Simulation summary

transition-state theory on r²SCAN+rVV10 predicts that the reaction N-AlMe(OiPr)* + N → N-Al(OiPr)(CH2)* + NH (hydrogen abstraction by a radical; following N-H* + AlMe2(OiPr) → N-AlMe(OiPr)* + CH4; the grafted Al is bonded to one N and one NH2 of the surface) on AlN(10-10), with one NH2 on each top Al and one H on each top N (0.93 nm² cell) (remark: not checked against measurements; the products lie above the transition state) has a log10 of the rate constant (s⁻¹) for reaction from the adsorbed state at 300 °C of 7.3.
transition-state theory on r²SCAN+rVV10 gives the etch step (*Ge)SiCl3 + Cl(g) → *Ge• + SiCl4(g) (Cl• breaking the last Si-Ge back bond, from the Si side; once the site has reacted with 2 Cl2; Ge in place of three of the site's Si neighbours) on mono-Cl-terminated Si(100)-(2×1) (one Cl bonded to each dimer atom) (1.18 nm² surface cell) (remark: this method missed its lab check on barriers; a lower path may exist; includes the strain of a crowded layer; semilocal DFT tends to lower or remove radicals' barriers) a log10 of the rate constant (s⁻¹) from the adsorbed state at 25 °C of 5.0, a log10 of the rate constant (s⁻¹) from the adsorbed state at 250 °C of 8.3 and a log10 of the rate constant (s⁻¹) from the adsorbed state at 600 °C of 10.1.
transition-state theory on rev-vdW-DF2//r²SCAN+rVV10 predicts that the etch step *NH2 + *NH → *N + NH3(g) (NH3 forming from NH2 and a neighbouring NH; once the site has reacted with 3 HF) on clean β-Si$_3$N$_4$(0001) surface (1.50 nm² surface cell) (remark: not checked against measurements; the initial surface may have a lower form; the products lie above the transition state; the surface is metastable, as it has a lower form) has a log10 of the rate constant of the barrier-crossing step at 25 °C, with k in s⁻¹ of -0.7, a log10 of the rate constant of the barrier-crossing step at 250 °C, with k in s⁻¹ of 5.3 and a log10 of the rate constant of the barrier-crossing step at 600 °C, with k in s⁻¹ of 8.6.
transition-state theory on HSE06-D3(BJ)//r²SCAN+rVV10 gives the reaction SiH2CH3* → SiH* + CH4(g) (elimination from an adsorbed fragment; the group's CH3 leaves with one of its own H atoms) at the two atoms of one dimer (Ge-SiH2CH3 and Ge-H) on otherwise H-covered Si(001)-2×1 (2.36 nm² cell) (remark: not checked against measurements) a log10 of k in 1/s for the activated step at a temperature of 400 °C of -7.7, a log10 of k in 1/s for the activated step at a temperature of 600 °C of -2.9, a log10 of k in 1/s for the activated step at a temperature of 800 °C of 0.1 and a log10 of k in 1/s for the activated step at a temperature of 1000 °C of 2.2.
transition-state theory on HSE06-D3(BJ)//r²SCAN+rVV10 gives the ligand transfer O* + SiF4 → O-SiF3* + F*, which hands F to a top Ga atom (originally bonded to 3 O) on clean β-Ga$_2$O$_3$(010) surface (1.37 nm² surface cell) (remark: not checked against measurements; a higher saddle may lie on the way; the saddle covers only a later part of the step; the surface is metastable, as it has a lower form) a log10 of the rate constant (s⁻¹) from the adsorbed state at 150 °C of 10.9, a log10 of the rate constant (s⁻¹) from the adsorbed state at 250 °C of 11.3 and a log10 of the rate constant (s⁻¹) from the adsorbed state at 350 °C of 11.5.
transition-state theory on ωB97M-V//r²SCAN+rVV10 predicts that the ligand transfer F* + Hacac → acac* + HF, which hands acac to a top Zr atom (originally bonded to 6 F) on ($\bar{1}$11) crystal plane of beta-phase ZrF$_4$, as a surface (1.80 nm² surface cell) (remark: r2SCAN+rVV10 missed its lab check on barriers; a higher saddle may lie on the way; the barrier may be largely the molecule's release from another site; the products lie above the transition state) has a log10 of the rate constant (s⁻¹) from the adsorbed state at 150 °C of 0.6, a log10 of the rate constant (s⁻¹) from the adsorbed state at 250 °C of 2.8 and a log10 of the rate constant (s⁻¹) from the adsorbed state at 350 °C of 4.3.
transition-state theory on RPBE//r²SCAN+rVV10 predicts that the reaction O-GaEt2* + H2O → O-GaEt(OH)* + C2H6 (co-reactant's ligand exchange; following O-H* + GaEt3 → O-GaEt2* + C2H6; the grafted Ga is bonded to two O of the surface) on a-InGaZnO$_4$ surface, OH coverage 6.9 nm⁻² (1.16 nm² surface cell) (remark: r2SCAN+rVV10 missed its lab check on barriers; a lower path may exist; one patch of a glass that a learned potential made; other bonds change too) has a log10 of the rate constant in s⁻¹ from the adsorbed state at 100 °C of -2.1.
transition-state theory on r²SCAN+rVV10 gives the reaction O-H* + TaCl5 → O-TaCl4* + HCl (first ligand exchange) on α-cristobalite SiO2(101) with 4.9 single silanols per nm² (1.63 nm² cell) (remark: this method missed its lab check on barriers; the products lie above the transition state) a log10 of the rate constant in s⁻¹ from the adsorbed state at 100 °C of 6.6, a log10 of the rate constant in s⁻¹ from the adsorbed state at 200 °C of 7.8, a log10 of the rate constant in s⁻¹ from the adsorbed state at 300 °C of 8.6 and a log10 of the rate constant in s⁻¹ from the adsorbed state at 400 °C of 9.1.